MgY$_2$GeO$_6$ [P4/mmm], using the MgLa$_2$GeO$_6$ cell parameters by revPBE → calculated smallest direct gap 2.943 eV
Nb2O5 [Pmm2] by LDA → calculated smallest direct gap 1.976 eV [observed: Nb2O5 (orthorhombic, Pbam): band gap 3.5 eV]
chalcopyrite CuGaSe$_2$, [001] axis strained uniaxially by -0.5% by GLLB-SC → calculated smallest direct gap 1.039 eV [observed: unstrained CuGaSe2 (chalcopyrite, I-42d): band gap 1.7 eV (direct)]
BAlN$_2$ [P$\bar{4}$m2] by PBE → calculated smallest direct gap 3.052 eV
BaMgC2O6 [R-3m], +2.25% biaxial strain in the (10-10) plane by r²SCAN → calculated smallest direct gap 4.720 eV
HfZrO4 [R-3m] by HSE06@PBE → calculated smallest direct gap 5.626 eV
InAlSb2 [R3m], -2% uniaxial strain along [0001] by RPBE → calculated smallest direct gap 0.431 eV
Na2ZnHfO4 [C2/m], +3.6% shear strain between [010] and [100] by r²SCAN → calculated smallest direct gap 3.966 eV
Pb$_2$SnZrO$_6$ [P4/mmm] by WC → calculated smallest direct gap 2.315 eV
PbH2GeO4 [I-42d], at 6 GPa by GLLB-SC → calculated smallest direct gap 6.340 eV
Al$_3$P$_2$As [P3m1] by PBE+D3(BJ) → calculated smallest direct gap 2.435 eV
Mg$_4$CBr$_4$ [I4/mmm], under an applied pressure of 3 GPa by LDA+SOC → calculated smallest direct gap 0.985 eV
ordered Hf$_{0.75}$Ti$_{0.25}$O$_2$ [P$\bar{4}$m2] by PBE0 → calculated smallest direct gap 4.479 eV
MoTe$_2$, sheet by WC+SOC → calculated smallest direct gap 0.965 eV
Ge3N4 [I-43d] by TPSS → calculated smallest direct gap 1.639 eV
HgZnS2 [P3m1], -1.6% uniaxial strain along [0001] by HSE06@PBE → calculated smallest direct gap 1.373 eV